## CaMo₆S₈ (space group R3̄), r²SCAN geometry
HSE06 + Boltzmann transport with a constant mean free path results
remark: not checked against measurements
transverse orbital magnetoresistance Δρ/ρ (averaged over three axes, with field times mean free path at 100 T nm): 1.8 %
transverse orbital magnetoresistance Δρ/ρ (averaged over three axes, with field times mean free path at 1000 T nm): 53 %
longitudinal orbital magnetoresistance Δρ/ρ (averaged over three axes, with field times mean free path at 100 T nm): 0.80 %
longitudinal orbital magnetoresistance Δρ/ρ (averaged over three axes, with field times mean free path at 1000 T nm): 17 %

## free-standing α-PbO₂-type (Pbcn) GeO₂(100) slab with 6 cation layers, Miller indices referred to a 4.3 × 5.3 × 4.8 Å cell, clean surface
PBEsol on r2SCAN+rVV10 geometries results
remark: not checked against measurements
surface energy (mean of both faces): 1.6 J/m²
energy relative to the bulk rutile (P42/mnm) phase: 529.5 meV per cation
energy of the crystal that it was cut from relative to the bulk rutile (P42/mnm) phase: 98.0 meV per cation
magnitude of the difference between its faces' vacuum levels: 0.01 eV

## amorphous SiCN:H dielectric whose H atomic fraction is 39% (represented by Si₃₆N₂₂C₂₈H₅₄), one HF molecule, at the bottleneck of one simulation cell, centered 1.35 Å from the nearest atom of the unperturbed glass, shortest guest–host contact H···N 1.97 Å
transition-state theory on r2SCAN+rVV10 results
remark: not checked against measurements; the glass is a bond-switching model; may hold only below about 10^-1 Pa; for the intact gas, which may also react with the glass; what the saddle joins is unconfirmed; the barrier is only a lower bound for its path; a lower path may be missing; uncertain by an order of magnitude or more; a real film may be far more permeable
log10 of the permeability in mol/(m s Pa) (that cell's, dilute gas, 25 °C): -23.4

## Sn(NMe2)4 adsorbed on Si0.5Ge0.5(100)-(2×1), with one H on each dimer atom, molecularly adsorbed at 0.82 per nm²
r2SCAN+rVV10 results
remark: not checked against measurements; one random arrangement of the alloy; at best metastable, as a reacted form is lower in r2SCAN+rVV10
adsorption energy (negative if bound): -0.68 eV

## amorphous InGaZnO4 (cooled at 3 K/ps), Zn atom (bonded to 4 O at 1.90 to 2.17 Å), defect-free, quenched sample 5
r2SCAN with semicore states results
remark: such values missed their lab check; a learned potential made the glass
quadrupole coupling C_Q of ⁶⁷Zn: 27.5 MHz

## amorphous In-Ga-Zn oxide (In:Ga:Zn = 2:1:3), O atom (bonded to 1 Ga and 3 Zn; 2.43 Å from the defect) at interstitial H (charge -1; as H on metal; nearest metals Ga at 1.7 Å, Zn at 2.0 Å, Zn at 2.4 Å, Zn at 2.8 Å and Zn at 3.2 Å)
DFT (r2SCAN) results
remark: not checked against measurements; a learned potential made the glass; usually not the lowest form at this charge; without the cell's charged background, about 0.2 eV higher per unit of positive charge; with the core hole its sign may differ
initial-state O 1s binding-energy shift (relative to its element's mean in the defect-free film): -0.34 eV
initial-state O 1s binding-energy shift (relative to the same atom without the defect): -0.41 eV

## Br adsorbed on clean TiN(100), coverage 1.4 nm⁻², reaction HBr(g) → Br(surface) + 1/2 H2(g), cell area 0.71 nm²
rev-vdW-DF2//r2SCAN+rVV10 results
remark: not checked against measurements
mean reaction energy (from zero up to this coverage): -1.75 eV

## amorphous InGaZnO_x (In/Ga/Zn molar ratio 1/1/2), In atom (bonded to 6 O; 2.75 Å from the defect) at interstitial H (charge -1; as a hydroxyl; nearest metals Zn at 2.4 Å, Zn at 2.5 Å, In at 2.7 Å, Zn at 2.8 Å and Zn at 3.3 Å)
HSE06 on r2SCAN geometries results
remark: such values missed their lab check, which had only other elements; a learned potential made the glass; metals trap two of the electrons, and in HSE06 such forms are almost never as stable as charge +1; includes a lasting rearrangement of the glass
quadrupole coupling C_Q of ¹¹⁵In: -202 MHz